Computed values

## Ca₂CoC (I4̄2d), substitutional Ba on the Ca site, 1/12 substitution
r²SCAN+SOC results
density of states N(E) averaged over approximately EF ± 0.4 eV: 0.588 states/eV per atom

## vanadium monoboride (P2₁/m)
TASK results
density of states N(E) averaged over approximately EF ± 0.4 eV: 0.292 states/eV per atom

## Sc₉ZrIn₂ (P4/mmm), substitutional Hf on the Sc site (site 1 of 4), 1/18 substitution
r²SCAN+SOC results
density of states N(E) averaged over approximately EF ± 0.4 eV: 1.278 states/eV per atom

## CaMgY₂Au₄ (R3̄m)
r²SCAN results
density of states N(E) averaged over approximately EF ± 0.4 eV: 0.517 states/eV per atom

## Ru₅Pt (P6̄2m), neutral Ru antisite on the Pt site, simulation box of 36 atoms
r²SCAN+SOC results
density of states N(E) averaged over approximately EF ± 0.4 eV: 0.870 states/eV per atom

## La₂FeZnO₆ (R3̄)
PBEsol results
density of states N(E) averaged over approximately EF ± 0.4 eV: 0.381 states/eV per atom
spin polarization near the Fermi level: -97.19 %
largest local spin magnetic moment μ_spin: 1.639 μ_B

## ordered Ta₀.₂₅Nb₀.₇₅P (Cm)
r²SCAN results
remark: doubtful: the average over energy may be far from the value at the Fermi level itself, and can even change the other way
density of states N(E) averaged over approximately EF ± 0.4 eV: 0.202 states/eV per atom

## D019 MoIr₃, substitutional Ti on the Ir site, 1/18 substitution
LDA results
density of states N(E) averaged over approximately EF ± 0.4 eV: 0.704 states/eV per atom